crystal; symmetry; case; method; remark; ballistic-limit G/W (chemical potential shift Δμ = -0.2 eV) [G₀/nm]; ballistic-limit G/W (chemical potential shift Δμ = -0.1 eV) [G₀/nm]; ballistic-limit G/W (chemical potential shift Δμ = +0.1 eV) [G₀/nm]; ballistic-limit G/W (chemical potential shift Δμ = +0.2 eV) [G₀/nm]
Ir; Fm-3m, no. 225; unsupported (111) film with a thickness of 3.11 nm, made, thickness: 14 atomic layers, top-side adsorbate: ordered O at 7.8 atoms/nm², temperature: 300 K, transport direction: [10-1]; RPBE on rescaled r²SCAN geometries; not checked against measurements; 56.9; 56.8; 56.2; 55.4